| formula | symmetry | system | functional | remark | surface energy per unit area [J m-2] | experiment |
|---|---|---|---|---|---|---|
| BaCuAlSi2 | I-4m2 | (100) surface, 8.7 Å film | PBEsol | - | 0.91 | - |
| Hf4CoBi2 | I4/mcm | (100) surface, 10.9 Å film | HSE06 | doubtful: it includes the strain energy of another functional's geometry | 1.26 | - |
| V4CrMn3(110) surface | P4/mmm | slab thickness = 6.0 Å | PBEsol | doubtful | 3.46 | - |
| ZrInSn(001) surface | Cmcm | slab thickness = 6.2 Å | HSE06 | doubtful: it includes the strain energy of another functional's geometry | 1.23 | - |
| YB2C(100) surface | Pbam | slab thickness = 10.0 Å | r2SCAN | - | 2.47 | - |
| Cu2SnSSe2 | Cmc21 | (110) surface, 17.6 Å film | PET-OMat-S (machine-learned potential) | - | 0.29 | - |
| Ir8Ni3(001) surface | C2/m | slab thickness = 9.3 Å | PBEsol | - | 3.72 | - |
| Sc3Ru2Au(101) surface | P4/mmm | slab thickness = 12.3 Å | MACE-MPA-0 (machine-learned potential) | - | 1.89 | - |
| Bi3AsS3 | P21/m | (010) surface, 6.2 Å film | HSE06 | - | 0.54 | - |
| ZrNb4Mn5 | P4/mmm | (110) surface, 4.3 Å film | PBEsol | - | 2.50 | - |
| rutile TiO2(001) surface | - | slab thickness = 4.4 Å | SevenNet-l3i5 (machine-learned potential) | - | 1.82 | TiO2 (rutile, P42/mnm): mean surface energy 2.2 J/m² (calorimetry) |
| Ca2BN2F(001) surface | Pnma | slab thickness = 14.9 Å | WC | doubtful: it includes the strain energy of another functional's geometry | 0.94 | - |
| Zr6InC | R-3 | (11-20) surface, 12.8 Å film | r2SCAN | - | 1.75 | - |
| RhPtCu4(110) surface | P4/mmm | slab thickness = 3.8 Å | PBEsol | - | 2.11 | - |
| SrMoO4 | Cmcm | (100) surface, 7.6 Å film | r2SCAN | - | 0.28 | - |
| HfB12(001) surface | Fm-3m | slab thickness = 11.0 Å | TM | - | 4.11 | - |
| AgOF | C2/m | (010) surface, 9.6 Å film | r²SCAN-L | doubtful: it includes the strain energy of another functional's geometry | 0.15 | - |
| W2GeSi3 | P21/m | (100) surface, 9.1 Å film | PBEsol | - | 2.49 | - |
| HgZnSeTe | P3m1 | (11-20) surface, 10.7 Å film | MS1 | doubtful: it includes the strain energy of another functional's geometry | 0.09 | - |
| CaBiO2I | Cmcm | (110) surface, 5.2 Å film | LDA | doubtful: it includes the strain energy of another functional's geometry | 0.82 | - |
| La2CuZnSi2 | P-6m2 | (11-20) surface, 6.2 Å film | SevenNet-l3i5 (machine-learned potential) | - | 1.17 | - |
| Mg4Pd3Au(11-20) surface | R-3m | slab thickness = 9.0 Å | PET-OMAD-S (machine-learned potential) | - | 1.05 | - |
| LiO2(001) surface | Pbca | slab thickness = 7.4 Å | vdW-DF3-opt1 | doubtful: it includes the strain energy of another functional's geometry | 0.48 | - |
| Zr2CoGe(010) surface | P2_1/m | slab thickness = 11.2 Å | HISS | doubtful: it includes the strain energy of another functional's geometry | 1.90 | - |